r²SCAN predicts that BaMgP2O7 (No. 14) has a bulk over shear modulus of 1.85, a longitudinal sound speed of 5.43 km/s, a transverse sound speed of 3.05 km/s, a mean sound speed of 3.39 km/s, a Debye temperature of 423 K and a minimum lattice thermal conductivity of 1.1 W/(m K). r²SCAN predicts that Sr2CaRh4As3 (No. 115) (remark: metallic, and in good metals electrons carry most of the heat) has a bulk over shear modulus of 2.29, a longitudinal sound speed of 4.71 km/s, a transverse sound speed of 2.47 km/s, a mean sound speed of 2.77 km/s, a Debye temperature of 306 K and a minimum lattice thermal conductivity of 0.74 W/(m K). r²SCAN+rVV10 predicts that C3BiH9 (No. 2) has a bulk over shear modulus of 2.33, a longitudinal sound speed of 2.03 km/s, a transverse sound speed of 1.06 km/s, a mean sound speed of 1.19 km/s, a Debye temperature of 162 K and a minimum lattice thermal conductivity of 0.49 W/(m K). r²SCAN predicts that Y2Rh5B4 (No. 69) (remark: metallic, and in good metals electrons carry most of the heat) has a bulk over shear modulus of 2.07, a longitudinal sound speed of 6.31 km/s, a transverse sound speed of 3.42 km/s, a mean sound speed of 3.81 km/s, a Debye temperature of 477 K and a minimum lattice thermal conductivity of 1.3 W/(m K).